Calculated properties

According to HSE06, a Zr(Al) center in zinc-blende aluminum arsenide in No. 216 (Δμi = 0 for all elements, relative to the elemental phases) (remark: a hybrid suits this metal reservoir poorly; not checked against measurements) has a midgap formation energy of 0.80 eV, a favored charge state for the Fermi level at the gap center of 1 e, a formation energy E_f of the defect with charge +1 for a Fermi level at the top of the valence band of -0.24 eV and a formation energy E_f of the defect with charge 0 for a Fermi level at the top of the valence band of 1.28 eV.